Within PBEsol ΔSCF on r2SCAN+rVV10 geometries, a surface Cu atom (bonded to 9 Cu, and to In of the adsorbate; level with the adsorbate-free surface's top heavy atom; one of 3 alike) beside reacted InCl3 (split into ClIn (on Cu) and 2 × Cl (on Cu)) on bare Cu(111) surface (adsorbed at a surface density of 1.14 × 10¹⁴ per cm²) (remark: its lab check passed, but had no case like this; other products may be lower) is found to have an EB(Cu 2p3/2) (EF = 0, calibrated to one experimental line) of 932.89 eV and a Cu 2p3/2 chemical shift referenced to the substrate's own Cu 2p3/2 line of 0.08 eV.